Computed values

NaCrSe2 (space group R3m, no. 160), (11-20) face, t_film = 5.6 Å by PBEsol → work function 4.1 eV
Ti3VB4 (space group Cm) by r2SCAN → atomic volume 10 Å3/atom
Ta2NbO6 (space group P4_2/mnm, no. 136), neutral V_Ta defect, 36-atom supercell, elemental reference states by PBEsol → formation energy E_f 2.0 eV
Ti5NbC2N4 (space group P3m1, no. 156), neutral V_C defect (site 2 of 2), 48-atom supercell, elemental reference states by HSE06 (remark: doubtful: it includes the strain energy of another functional's geometry) → formation energy E_f 1.2 eV
Ca2MgAg4Al3 (space group P-4m2) by optB86b-vdW (remark: doubtful: it includes the strain energy of another functional's geometry) → E_form -0.3 eV/atom
Ru2IrNiAl4 (space group Pmm2, no. 25) by PBEsol → near-Fermi-level density of states (DOS, window half-width ≈ 0.4 eV) 0.312 states/eV per atom
Nb4W3Mo2 (space group P-3m1), (10-10) surface, 7.8 Å film by HSE06 (remark: doubtful: it includes the strain energy of another functional's geometry) → E_surf 3.4 J/m^2
CsCl-type IrAl, Sn_Ir defect, site fraction 1/16 by r2SCAN → lattice parameter a 3.017 Å, average of the 8 shortest interatomic distances from the doping site 2.718 Å, change in cell volume per atom 2.399 %